- Si_Ga near the a-Al₂O₃/a-InGaZnO₄ interface, 0.3 Å into the amorphous InGaZnO4 from interface 2, at a site bonded to 5 O, Fermi level at the VBM of amorphous InGaZnO4, against Si and α-Ga: HSE (remark: one site in one model; a hybrid's energy for a metal is a doubtful reference; not checked against measurements) E_form(q = +1) -4.79 eV
- α-quartz silicon dioxide, vacancy-germanium pair (v_O–Ge_Si), spin-polarized, total moment 0 μB at charge state +2 and 1 μB at charge state +1: r²SCAN (remark: one charge is never the lowest (negative U); an unsure charge correction; one vibration describes it poorly; such values missed their lab check) Huang–Rhys factor in charge state +2, starting from the geometry of charge state +1 88, ħΩ (charge +2, +2/+1 configuration coordinate) 18 meV, Huang–Rhys factor in charge state +1, starting from the geometry of charge state +2 96, ħΩ (charge +1, +2/+1 configuration coordinate) 29 meV
- aluminum antimonide (space group F-43m), Sb_Al substitutional defect at a 30° Shockley partial with Al core, Burgers vector 1/6⟨112⟩, line along ⟨110⟩, glide plane (111), core structure: glide set, with its core atoms paired along the line, one defect per 17.5 Å of line: HSE06 on r²SCAN geometries (remark: not checked against measurements; includes the potential of a charged line, which depends on the cell) charge transition level ε(+2/+1) at the dislocation core, relative to the bulk VBM 0.87 eV, charge transition level ε(+1/0) at the dislocation core, relative to the bulk VBM 1.13 eV
- anatase titania (space group I4₁/amd), bismuth-on-titanium substitution (Bi_Ti), spin-polarized, total moment 0 μB at charge state +1 and 1 μB at charge state 0: DD-r²SCAN (remark: one charge is never the lowest (negative U); such barriers missed their lab check, and real ones can be far lower) classical barrier to electron trapping by the defect in charge state +1, from configuration-coordinate curves 0.00 eV, Eb (Marcus), electron capture, q = +1 0.00 eV
- non-polar orthorhombic (Pbcn) Hf0.5Zr0.5O2 with Se on 3.12% of the anion sites, zero pressure, one Hf₁₆Zr₁₆O₆₂Se₂ SQS: r²SCAN+rVV10 effective coordination number of Se 3.8, average bond length of Se 2.617 Å
- CH₃CH₂CH₂C* → CH₃CH₂CHC* + H* on Si-terminated HfSi(210) (b < c < a): optB88-vdW//rev-vdW-DF2 (remark: the same calculation in rev-vdW-DF2 missed its lab check) Ea from the adsorbed reactant 0.59 eV
- pristine wurtzite ZnO(10-10), Cl atom (bonded to 2 Zn of the surface) of reacted HCl (split into Cl (on Zn) and H (on O)), adsorbed at an areal density of 0.75/nm²: HSE06 ΔSCF on r²SCAN+rVV10 geometries (remark: not checked against measurements; other products may be lower) ΔBE(Cl 2p3/2) vs. Cl bonded to H in HCl(g) -3.65 eV
- zircon-type hafnium orthosilicate, vacancy-lanthanum pair (v_O–La_Hf), charge -2, spin 1/2, about Cs symmetry, nucleus: Si with 3 O at 1.70 to 1.72 Å, 2.99 Å from the atom with the most spin: r²SCAN on HSE06 geometries (remark: the isotropic part lacks core polarization) isotropic part of the ²⁹Si hyperfine tensor -67.6 MHz, A_dip(²⁹Si) (A∥ = A_iso + 2A_dip) -12.5 MHz
- isolated Co adatom on 2 ML of pseudomorphic Ru on Cu(111): transition-state theory on PBEsol (remark: not checked against measurements; the adatom is partly embedded, or the surface buckles under it; probably depends on the cell's size; the added element's arrangement is assumed; the prefactor is assumed, and may be tenfold off) exchange rate per path with a surface atom at 25 °C 9.9e-12 s⁻¹, exchange rate per path with a surface atom at 100 °C 5.2e-07 s⁻¹, exchange rate per path with a surface atom at 250 °C 0.13 s⁻¹, exchange rate per path with a surface atom at 400 °C 120 s⁻¹
- amorphous Ga-Zn oxide (Ga:Zn = 1:1), Ga atom (bonded to 4 O; 3.73 Å from the defect) at an O vacancy (charge 0; the missing O was bonded to 2 Ga and 1 Zn; nearest metals Ga at 1.5 Å, Ga at 1.7 Å, Ga at 3.5 Å, Ga at 3.6 Å and Zn at 3.6 Å): LAK on r²SCAN geometries (remark: such values missed their lab check; a learned potential made the glass; includes a lasting rearrangement of the glass) nuclear quadrupole coupling constant C_Q of ⁷¹Ga 13.9 MHz
- disilicon dinitride oxide (space group Cmc2₁), fluorine-on-oxygen substitution (F_O), spin-polarized, total moment 0 μB at charge state +1 and 1 μB at charge state 0: r²SCAN (remark: one charge is never the lowest (negative U); this method missed its lab check) donor level (1+/0) above Ev 3.78 eV, donor level (1+/0) below Ec 1.84 eV
- a 5-atom Sn cluster on monolayer 1T-SnS2, lowest flat-lying form: r²SCAN+rVV10 r_min(Sn-Sn) within the cluster 2.90 Å, minimum distance to surface S atoms 2.50 Å, Σq_Bader over the cluster atoms 1.86 e, ms of the cluster (Hirshfeld, net) 0.0 Bohr magnetons, cluster–substrate binding energy excluding the relaxation of the detached cluster (positive = bound) 2.93 eV
- cubic yttria, silicon-calcium pair (Si_Y–Ca_Y), charge +1, C1 symmetry, local vibrational mode: the 4th highest of 4, mainly a stretch of O-Si: r²SCAN (remark: its lab check passed, but had no case like this) harmonic vibrational frequency shift on substituting ³⁰Si for the defect's ²⁸Si -3.2 cm-1, harmonic isotopic shift on replacing ¹⁶O with ¹⁸O at a site 1.69 Å from the defect's Si -20.5 cm-1
- the reaction SiH2I2* → SiHI2* + H* on Co/Si-terminated CoSi(100) precovered with 8.5 Cl per nm², 1.17 nm² cell: harmonic transition-state theory on r²SCAN+rVV10//rev-vdW-DF2 (remark: the same calculation in rev-vdW-DF2 missed its lab check on clean surfaces' barriers; the surface itself rearranges; it may split as it lands; the layer rearranges into a higher form than its reference, and a lower one may exist; the slab's lower magnetic state isn't used) 200 °C forward rate constant, log10(k/s⁻¹) -4.2, 300 °C forward rate constant, log10(k/s⁻¹) -1.3, 400 °C forward rate constant, log10(k/s⁻¹) 0.7
- diamond-cubic germanium, platinum at a substitutional site (Pt_Ge), at the measured lattice, charge +1, spin 1/2, about C3v symmetry, nucleus: Ge with 4 Ge at 2.44 to 2.46 Å, 4.05 Å from the atom with the most spin, mean of 3 alike: DD-PBE0 on HSE06 geometries (remark: sensitive to the k-mesh; rough, as it's sensitive to the k-mesh; the isotropic part lacks core polarization) isotropic ⁷³Ge hyperfine constant -21.1 MHz, anisotropic ⁷³Ge hyperfine coupling constant b (A∥ = a + 2b) -1.72 MHz
- tantalum monocarbide (space group Fm-3m), freestanding 0.63 nm (110) film, thickness of 4 atomic planes: PBEsol + non-self-consistent spin-orbit coupling on rescaled r²SCAN geometries electronic density of states at the Fermi energy, N(EF) 0.366 states/(eV atom)
- F–Si(100)(2×1) with one Si–F bond per dimer atom, S atom (in F4S, which has no bond to the surface; bonded to 4 F) of reacted SF6 (split into F4S (with no bond to the surface) and 2 × F (on Si)), adsorbed at an areal density of 0.85/nm²: r²SCAN ΔSCF on r²SCAN+rVV10 geometries (remark: not checked against measurements; other products may be lower) S 2p3/2 CLS in the initial-state approximation, relative to S bonded to 6 F in an isolated SF₆ molecule -2.38 eV
- In-Ga-O in the amorphous phase (In:Ga at. ratio 1:2), Ga atom (bonded to 4 O; to 5 O without the defect; 2.84 Å from the defect) at interstitial H (charge -1; as a hydroxyl; nearest metals Ga at 2.4 Å, In at 2.6 Å, Ga at 2.7 Å, Ga at 2.8 Å and Ga at 3.1 Å): r²SCAN (remark: such values missed their lab check; a learned potential made the glass; metals trap two of the electrons, and in HSE06 such forms are almost never as stable as charge +1; includes a lasting rearrangement of the glass) nuclear quadrupole coupling constant C_Q of ⁷¹Ga 22.8 MHz, EFG asymmetry parameter η 0.21
- polar orthorhombic (Pca21) ZrO2 with Ca on 6.25% of the cation sites and Mo on 6.25% of the cation sites, stress-free, one quasi-random Zr28Ca2Mo2O64 cell, uniform polarization reversal through the tetragonal structure: GGA-PBEsol (remark: not checked against measurements) relative energy of the reversed state (initial state = 0, dopants not redistributed) -7.5 meV per formula unit, half the switched polarization along c 52.9 μC cm⁻²
- BH₂I(ads) → BHI(ads) + H(ads) on the Mo(111) surface: harmonic transition-state theory on rev-vdW-DF2 (remark: this method missed its lab check on barriers; the path may rise further; only an estimate, as no saddle converged; a reactant or product has no intact minimum; further bonds break past the saddle) 200 °C forward rate constant, log10(k/s⁻¹) 12.1, 300 °C forward rate constant, log10(k/s⁻¹) 12.2, 400 °C forward rate constant, log10(k/s⁻¹) 12.2, log10 of the reaction probability per gas-surface collision at 300 °C 0.0
- Zn interface diffusion at the Rh(111) ∥ α-Al₂O₃(0001) CSL interface (Al-terminated), 3:1 lattice match, 30° rotation, strains of -2.2% and -2.2% in Al₂O₃: RPBE (remark: the same calculation in r2SCAN missed its lab check; an idealized interface; the cell's two interfaces act on each other across the thin layer) Q = E_f + Em along [-101] (E_f = 0 if no defect must form) 1.82 eV, Q = E_f + Em along [1-21] (E_f = 0 if no defect must form) 1.82 eV, change in diffusion activation energy from bulk to boundary (direction of lowest activation energy) -1.42 eV, activation energy in the easiest direction minus the bulk value, plus the segregation energy -1.67 eV
- gas-phase conversion of Si(CH₃)(NH₂)₃ to Si(NH₂)₄ via protonolysis by NH₃ with release of CH₄: transition-state theory with Eckart tunneling on r²SCAN-D4//ωB97X-D3(BJ) (remark: the same calculation in ωB97M-V missed its lab check on rates) log₁₀ of the second-order rate constant (cm³ molecule⁻¹ s⁻¹) in the infinite-pressure limit at 100 °C -37.6, log₁₀ of the second-order rate constant (cm³ molecule⁻¹ s⁻¹) in the infinite-pressure limit at 200 °C -32.7, log₁₀ of the second-order rate constant (cm³ molecule⁻¹ s⁻¹) in the infinite-pressure limit at 300 °C -29.4, log₁₀ of the second-order rate constant (cm³ molecule⁻¹ s⁻¹) in the infinite-pressure limit at 400 °C -27.1
- a-InGaZnO (In:Ga:Zn = 3:2:1), Ga atom (bonded to 4 O; 3.07 Å from the defect) at an O vacancy holding one H (charge +1; as H on metal; the missing O was bonded to 2 In and 1 Ga; nearest metals In at 1.9 Å, In at 2.1 Å, Ga at 2.7 Å, Ga at 3.1 Å and Ga at 3.4 Å): r²SCAN (remark: not checked against measurements; a learned potential made the glass; without the cell's charged background, about 0.2 eV higher per unit of positive charge; with the core hole its sign may differ) initial-state Ga 1s core-level binding energy shift relative to the Ga average in the defect-free film 0.15 eV, Ga 1s binding energy shift in the initial-state approximation, relative to the same atom without the defect 0.13 eV
- aluminum (space group Fm-3m), Ag impurity on the (111) surface, silver adatom in a threefold fcc hollow of the terrace, coverage of one atom per 8.5 Å of step, on unreconstructed vicinal (332) with terraces of width 13.1 Å and close-packed B steps exposing triangular microfacets: GGA-PBEsol (remark: converged only to about 0.04 eV) work function change relative to the clean surface -0.15 eV
- a-InGaZnO (In:Ga:Zn = 2:1:3), O atom (bonded to 3 In and 1 Zn; 3.28 Å from the defect) at interstitial H (charge +1; as a hydroxyl; nearest metals Zn at 2.4 Å, Zn at 2.4 Å, In at 2.5 Å, In at 2.6 Å and In at 2.7 Å): r²SCAN (remark: not checked against measurements; a learned potential made the glass; without the cell's charged background, about 0.2 eV higher per unit of positive charge; with the core hole its sign may differ) initial-state O 1s core-level binding energy shift relative to the O average in the defect-free film 0.22 eV, O 1s binding energy shift in the initial-state approximation, relative to the same atom without the defect 0.14 eV
- second transition state for aqueous NH₂O⁻ cleaving the Ge-Ge bond of the Ge model cluster GeH₂(OH)-GeH₃, 3 further explicit waters, etchant at 1 mol/L, associative path; at this point: Ge-Ge breaks: B3LYP-D4/C-PCM Ge-Ge bond distance (bond to the leaving group) 3.406 Å, imag. freq. (abs. value) 39 cm-1
- dinickel silicide (space group Pnma), magnesium-on-silicon substitution (Mg_Si), element-rich limits at μi = μi(pure element) or where a vacancy formation energy reaches zero, other compounds neglected: RPBE on r²SCAN geometries (remark: not checked against measurements) heat of solution of bulk magnesium at the Ni-rich limit -0.54 eV, heat of solution of bulk magnesium at the Si-rich limit 1.00 eV
- reaction Mo(C6H6)2(g) + 2 SiH2I2(g) → MoSi2(s) + 6 C2H2(g) + 2 H2(g) + 4 I(g): optB88-vdW//rev-vdW-DF2 (remark: this method missed its lab check, putting depositions too far uphill) E_elec(products) − E_elec(reactants) 18.12 eV, free energy of reaction, ΔGr, at 200 °C and a partial pressure of 1 bar for each gas 11.51 eV, free energy of reaction, ΔGr, at 300 °C and a partial pressure of 1 bar for each gas 10.25 eV, free energy of reaction, ΔGr, at 400 °C and a partial pressure of 1 bar for each gas 8.98 eV
- B1 magnesia, lithium-gallium pair (Li_Mg–Ga_Mg), charge 0, atom: Ga with 6 O at 1.99 to 2.08 Å, part of the defect: r²SCAN ground-state Bader charge of Ga 1.91 e
- RuCl2(CO)3 adsorbed on Ru/Si-terminated CsCl-type RuSi(110) precovered with 10.3 H per nm², 0.97 nm² cell: rev-vdW-DF2 net Bader charge of the adsorbate -1.06 e, ΔWF on adsorption 0.02 eV, maximum harmonic vibrational wavenumber of the adsorbate 2044 cm-1
- C (space group Fd-3m), Al on C's site next to Al on C's site, in its lowest form at each charge: HSE minimum principal component of the elastic dipole tensor, charge state +1, Fermi level at the valence band maximum (positive for expansion) 22.5 eV, median eigenvalue of Pij for q = +1 and EF = Ev (positive = lattice expansion) 54.4 eV, largest principal value of the elastic dipole tensor in charge state +1 with the Fermi level at the VBM (positive for lattice expansion) 63.4 eV
- tantalum metal (space group Im-3m), randomly distributed Ga_Ta substitutional defects, 3.0 defects per 100 lattice sites, static lattice, directionally averaged: PBEsol + Kubo-Greenwood residual electrical resistivity 16.4 μΩ cm, ratio of residual resistivity ρ0 to defect content 5.5 μΩ cm per % of sites